First-principles data

With HSE06+D3, we obtain for xenon [Fmmm] an atomic volume of 78.6 A^3/atom.